Calculated properties

Within N12-SX, DyAgTe2 (No. 113) is found to have a total magnetic moment per atom of 1.2 μB per atom.
Pb2CdSSe2 (No. 44) was studied in OFR2 (remark: doubtful), where its electron effective mass m* equals 0.18 m0.
Within hybrid DFT (HSE06), Ta2RuPt (I4/mmm) (remark: doubtful: it includes the strain energy of another functional's geometry) is found to have a ΔH_f of -0.6 eV/atom.
A neutral vacancy on the phosphorus sublattice (site 2 of 2) in Al4NP2As (No. 8) (32-atom cell, chemical potentials of the pure elements) was studied in DFT (PBEsol), where its formation energy E_f equals 3.1 eV.
Within hybrid DFT (HSE06), a (100)-oriented Ru3Rh surface (No. 44) (8.1 Å thick film) (remark: doubtful: it includes the strain energy of another functional's geometry) is found to have a surface energy γ of 3.5 J m⁻².
CaScMg4Cu4 (No. 2) was studied in MACE-MPA-0 (machine-learned potential), where its modulus of rigidity (Hill average) equals 16.31 GPa, its Young's modulus (Voigt–Reuss–Hill average) equals 43.92 GPa, its largest normal-mode wavenumber at the simulation cell's Brillouin-zone center equals 244.6 1/cm, its polycrystalline Poisson's ratio ν (Hill average) equals 0.346, its longitudinal acoustic velocity (polycrystalline average) equals 4.401 km/s and its shear sound speed (polycrystalline) equals 2.135 km/s.
Within DFT (r2SCAN), the (010) surface of CsTlTeSe2 (C2/m) (10.7 Å film) is found to have a surface energy γ of 0.1 J m⁻².
Within DFT (r2SCAN), a (100)-oriented Cd2ZnTe3 surface (No. 5) (6.7 Å thick film) is found to have an IP of 5.5 eV.
A 2D form of 3R-Lu2CCl2 (2-layer stack) was studied in HSE06+D3, where its calculated direct band gap equals 1.922 eV and its m_h* (harmonic average over directions) equals 0.727 m0.
PtAg5 (No. 12) was studied in DFT (PBEsol), where its ΔH_f equals 0.0 eV/atom.
A neutral vacancy on the magnesium sublattice (8-fold site) in MgCuAs (No. 62) (48-atom cell, chemical potentials of the pure elements) was studied in PET-OMAD-S (machine-learned potential), where its formation energy E_f equals 1.1 eV.
a (100)-oriented Ni2AuIn2 surface (No. 127) (3.4 Å thick film) was studied in PET-OMat-S (machine-learned potential), where its surface energy γ equals 1.2 J m⁻².